Calculations on Si2CSn (space group Pmm2, #25) (at 2.5 GPa) with optB88-vdW yield a density of states within about 0.2 eV of the Fermi level of 0.258 states/eV per atom and a mean Fermi velocity of 8.203 10⁵ m/s.

Calculations on YS (space group Fm-3m, #225) (on the lattice of ScS) with WC yield a density of states within about 0.2 eV of the Fermi level of 0.379 states/eV per atom and a mean Fermi velocity of 10.19 10⁵ m/s.